Calculated properties

rhombohedral Ni₃Pt₃Ir (No. 148), (0001) slab, t_film = 8.6 Å by DFT-LDA (remark: doubtful: it includes the strain energy of another functional's geometry) → surface energy 2.5 J/m2
orthorhombic PtZrGe (No. 62), (001) slab, t_film = 3.8 Å by DFT (PBEsol) → work function 3.8 eV
tetragonal ruthenium dioxide (No. 136), strontium atom occupying a ruthenium lattice site (Sr_Ru), site fraction 1/8 by DFT-LDA → density of states within about 0.4 eV of the Fermi level 0.590 states/eV per atom
KAgRuF6 (P312) by mBEEF (remark: doubtful: the cell's symmetry or starting geometry may have kept it from a lower structure) → largest spin moment on one atom 1.561 μB
MnAs₂F₁₂, 2D form by DFT (PBEsol) → electron affinity 5.8 eV
tetragonal Pt₂Rh₅ (No. 139) by r2SCAN+SOC → density of states within about 0.2 eV of the Fermi level 1.387 states/eV per atom
monoclinic AsP (No. 11) by HSE06+D3(BJ) → calculated gap between filled and empty levels 0.167 eV
monoclinic Sc₆O₅ (No. 12), (010) slab, t_film = 9.4 Å by HSE06 hybrid DFT → calculated band gap 0.0 eV
tetragonal Al₂MnFe (No. 123) by DFT (PBEsol) → density of states within about 0.4 eV of the Fermi level 0.896 states/eV per atom, spin polarisation near the Fermi level -44.43 %, largest spin moment on one atom 2.174 μB
tetragonal Mo₄WV₃ (No. 123) by HSE06 hybrid DFT → density of states within about 0.4 eV of the Fermi level 0.489 states/eV per atom
monoclinic ordered GaP₀.₇₅As₀.₂₅ (No. 9), neutral interstitial hydrogen atom (Hᵢ), supercell size: 32 atoms, reference: pure elements by r2SCAN+D3(BJ) → formation energy 2.2 eV
zinc gallate spinel, rhodium atom occupying a zinc lattice site (Rh_Zn), site fraction 1/4 by AM05 → net spin moment of the cell 3 μB, largest spin moment on one atom 2.151 μB
Cu2SiSeTe2 (Cmc21), (110) surface, 12.1 Å film by HLE17 → ionization energy 6.3 eV
orthorhombic CrHf₂N₃ (No. 71), (001) slab, t_film = 4.6 Å by r2SCAN meta-GGA → mean distance to the nearest neighbour 2.140 Å, distance between the film's outermost nuclei 3.009 Å, shortest distance between two atoms 2.110 Å
monoclinic ordered Sc₀.₅Ga₀.₅N (No. 8), aluminum atom occupying a gallium lattice site (Al_Ga) (site 2 of 2), site fraction 1/8 by r2SCAN meta-GGA → lattice constant a 11.40 Å, lattice constant b 3.376 Å, lattice constant c 6.065 Å, mean distance from the doped site to its 4 nearest neighbours 1.930 Å, change in volume per atom -0.402 %
Mg₃Sr₄, (110)-oriented slab, thickness t ≈ 9 Å by DFT-LDA → density of states within about 0.2 eV of the Fermi level 0.751 states/eV per atom
orthorhombic PbSnRh₆ (No. 65) by DFT-LDA → density of states within about 0.4 eV of the Fermi level 1.130 states/eV per atom
Ag6Cu (R-3m), (11-20) surface, 5.7 Å film by WC (remark: doubtful: it includes the strain energy of another functional's geometry) → surface energy 1.4 J/m2
tetragonal Cs₂TeCl₄I₂ (No. 87), neutral antisite tellurium on the iodine sublattice (Te_I), supercell size: 36 atoms, reference: pure elements by r2SCAN+rVV10 → formation energy 2.2 eV
monoclinic Cu₄Au₂Pt₃ (No. 12) by EAM (force field) → shear modulus (Hill average) 50.48 GPa, Young's modulus (Hill average) 138.8 GPa, Poisson's ratio (Hill average) 0.375, longitudinal speed of sound in a polycrystal 3.885 km/s, transverse speed of sound in a polycrystal 1.736 km/s, elastic Debye temperature 244.4 K
V2MnPd8 (C2/m) by r2SCAN meta-GGA → volume 15 Å³/atom
Zn3S2Te (P3m1), (11-20) surface, 4.0 Å film by HISS → calculated smallest direct gap 4.105 eV
hexagonal Zn₆TiSc₂ (No. 191), (101̄0) slab, t_film = 12.8 Å by DFT (PBEsol) → density of states within about 0.2 eV of the Fermi level 0.872 states/eV per atom, largest spin moment on one atom 0.000 μB
cubic In₂Ge (No. 225), (110) slab, t_film = 4.8 Å by DFT (PBEsol) (remark: doubtful) → density of states within about 0.2 eV of the Fermi level 0.745 states/eV per atom